- trigonal TiSn$_{3}$SSe$_{7}$ (P3m1), under biaxial strain of +1.5% in the (0001) plane, other dimensions fixed: PBEsol0 computed band gap 1.49 eV
- trigonal Zr$_{2}$TiSe$_{3}$Te$_{3}$ (P3m1), P = 1.5 GPa: HSE03 density of states within about 0.2 eV of the Fermi level 0.201 states/eV per atom
- TiCu4 (I4/m): PET-OMat-S (machine-learned potential) lowest optical phonon at the zone centre (negative if imaginary) 152.5 cm⁻¹
- tetragonal strontium orthogermanate (I4/mmm): LAK computed smallest direct gap 4.154 eV
- BaYNaSe3 (Cmcm), on the lattice of BaYAgSe3: evGW0@r2SCAN computed smallest direct gap 3.068 eV
- tetragonal NbFe$_{2}$Al (P4/mmm): HSE volume 12.7 Å³/atom
- rhombohedral Sb$_{4}$Se$_{3}$ (R$\bar{3}$m): r²SCAN formation energy -0.18 eV/atom
- Hf4C3 (R-3m): r²SCAN bulk modulus 183 GPa
- orthorhombic SrPdFeP$_{2}$ (F222), same cell size and shape as SrPdFeAs$_{2}$: PBEsol+DMFT largest lasting moment of a d shell in the paramagnet 1.747 μB, largest instantaneous moment of a d shell 2.280 μB
- rhombohedral Mg$_{4}$Zn$_{3}$O$_{7}$ (R3m): MACE-MPA-0+D3(BJ) (machine-learned potential) formation energy -2.33 eV/atom
- SrSnCuSe3 (P21/m): r²SCAN (remark: doubtful: the average over energy may be far from the value at the Fermi level itself, and can even change the other way) density of states within about 0.4 eV of the Fermi level 0.439 states/eV per atom
- tetragonal LaRu$_{2}$Zn$_{2}$C (P4/mmm): PET-OMat-S (machine-learned potential) volume 16.1 Å³/atom
- triclinic Pb$_{2}$Cd$_{2}$SnSe$_{5}$ (P$\bar{1}$), P = 4 GPa: r²SCAN lattice constant a 7.169 Å, lattice constant b 8.224 Å, lattice constant c 9.244 Å, density 7.697 g/cm³, mean distance to the nearest neighbour 2.842 Å, shortest distance from Sn to its first shell of neighbours 2.872 Å
- rhombohedral MgHg$_{3}$S$_{4}$ (R3m): OFR2 (remark: doubtful: it includes the strain energy of another functional's geometry) formation energy -0.53 eV/atom
- Pt4Cu3Al (I4/mmm): HSE density of states within about 0.2 eV of the Fermi level 0.258 states/eV per atom
- tetragonal CrAu$_{2}$ (I4/mmm): r2SCAN+rVV10 volume 16.7 Å³/atom
- orthorhombic Cu$_{3}$SbSe$_{4}$ (Fmm2): r²SCAN density of states within about 0.4 eV of the Fermi level 0.336 states/eV per atom
- chlorothiazide (C$_{7}$H$_{6}$ClN$_{3}$O$_{4}$S$_{2}$) (P1), (001) in-plane biaxial strain of +1.5%: r2SCAN+D3(BJ) energy relative to the unstrained cell 0.325 meV/atom, mean in-plane stress, positive in tension 0.401 GPa
- tetragonal SrTaO$_{3}$ (I4/mcm): SevenNet-0 (machine-learned potential) volume 13.5 Å³/atom
- hexagonal Hf$_{2}$Cr$_{3}$Si (P6$_{3}$/mmc): rev-vdW-DF2 density of states within about 0.4 eV of the Fermi level 0.926 states/eV per atom
- rhombohedral Co$_{2}$NiCu$_{2}$ (R$\bar{3}$m): GGA-PBEsol formation energy 0.06 eV/atom
- monoclinic NaSr$_{2}$Fe$_{2}$N$_{3}$ (Cc): PET-OMat-S (machine-learned potential) shear modulus (Hill average) 30.31 GPa, Young's modulus (Hill average) 77.49 GPa, Poisson's ratio (Hill average) 0.278, longitudinal speed of sound in a polycrystal 4.684 km/s, transverse speed of sound in a polycrystal 2.597 km/s, elastic Debye temperature 340.0 K
- triclinic Rb$_{2}$K$_{2}$Ag$_{2}$AsP (P1), P1 site ordering, fraction of unlike pairs = 50%: r²SCAN formation energy -0.46 eV/atom
- trigonal Nb$_{4}$MoSi$_{3}$C$_{8}$ (P3m1): PET-OMat-S (machine-learned potential) lowest optical phonon at the zone centre (negative if imaginary) 30.70 cm⁻¹